Calculated properties

crystal	theory	site-to-nucleus distance of the largest interstitial site [angstrom]
the asymmetric 35.4° grain boundary (1 -4 1)/(-11 -4 5) (Σ27) in bcc Mo	r²SCAN	2.30